DFT results

We ran DFT (PBEsol) on a (110)-oriented SnInAu surface in F4̄3m (4.7 Å thick) (remark: doubtful) and found that its near-Fermi-level density of states (DOS, window half-width ≈ 0.2 eV) is 0.589 states/eV per atom. When a (101)-oriented Cu₂La₃ surface in I4/mmm (7.1 Å thick) is calculated with r2SCAN meta-GGA, the near-Fermi-level density of states (DOS, window half-width ≈ 0.2 eV) is 1.121 states/eV per atom. When a nanosheet of SnTaZrSe₆ in Cm (N = 2 layers) is calculated with r2SCAN meta-GGA, the near-Fermi-level density of states (DOS, window half-width ≈ 0.2 eV) is 0.243 states/eV per atom. We ran rVV10 on a sheet of IrPt2S6 in C2/m (1 layer) and found that its near-Fermi-level density of states (DOS, window half-width ≈ 0.2 eV) is 0.733 states/eV per atom. When a (001)-oriented BiAgMg surface in P4/nmm (13.7 Å thick) is calculated with HSE06 hybrid DFT, the near-Fermi-level density of states (DOS, window half-width ≈ 0.2 eV) is 0.150 states/eV per atom. When a (0001)-oriented Cu₂IrMg₄ surface in R3̄m (14.1 Å thick) is calculated with DFT-LDA, the near-Fermi-level density of states (DOS, window half-width ≈ 0.2 eV) is 0.563 states/eV per atom. We ran r2SCAN meta-GGA on the (10-11) surface of CaMg3 in P63/mmc (15.7 Å film) and found that its near-Fermi-level density of states (DOS, window half-width ≈ 0.2 eV) is 0.608 states/eV per atom. We ran DFT-LDA on the (100) surface of SrZn2InGa in I4mm (6.6 Å film) (remark: doubtful) and found that its near-Fermi-level density of states (DOS, window half-width ≈ 0.2 eV) is 0.497 states/eV per atom. When AgSr₄ in Fdd2 is calculated with DFT-LDA, the near-Fermi-level density of states (DOS, window half-width ≈ 0.2 eV) is 0.892 states/eV per atom. We ran mBEEF on a (110)-oriented Ga₂PdRu surface in P4/mmm (4.3 Å thick) (remark: doubtful) and found that its near-Fermi-level density of states (DOS, window half-width ≈ 0.2 eV) is 0.771 states/eV per atom. We ran DFT-LDA on the (100) surface of KRh2P2 in I4/mmm (7.8 Å film) and found that its near-Fermi-level density of states (DOS, window half-width ≈ 0.2 eV) is 0.695 states/eV per atom. We ran DFT-LDA on a (110)-oriented FeRu₂Nb surface in P4/mmm (11.0 Å thick) and found that its near-Fermi-level density of states (DOS, window half-width ≈ 0.2 eV) is 1.086 states/eV per atom, its DOS spin polarization near EF is -12.44 % and its maximum local spin moment is 2.860 Bohr magnetons. When CrNi5 in P4/mmm is calculated with optB86b-vdW, the near-Fermi-level density of states (DOS, window half-width ≈ 0.2 eV) is 1.526 states/eV per atom, the DOS spin polarization near EF is -45.80 % and the maximum local spin moment is 0.606 Bohr magnetons. When a (010)-oriented slab of Cu₅Sb (roughly 8 Å in thickness, outermost Sb sites occupied by Bi) is calculated with r2SCAN meta-GGA (remark: doubtful), the near-Fermi-level density of states (DOS, window half-width ≈ 0.2 eV) is 0.222 states/eV per atom. When a (010)-oriented Ba₆PN₂ surface in C2/m (4.1 Å thick) is calculated with DFT (PBEsol), the near-Fermi-level density of states (DOS, window half-width ≈ 0.2 eV) is 0.535 states/eV per atom. We ran DFT-LDA on a (110)-oriented CuPd₂V surface in P4/mmm (7.7 Å thick) and found that its near-Fermi-level density of states (DOS, window half-width ≈ 0.2 eV) is 0.903 states/eV per atom.